| crystal | space group | method | volume per atom [Å^3/atom] |
|---|---|---|---|
| Ba2MgCd3Bi4 | P-4m2, no. 115 | DFT (PBE) | 33.3 |
| TlIO3 | Pnma, no. 62 | r2SCAN+rVV10 | 17.9 |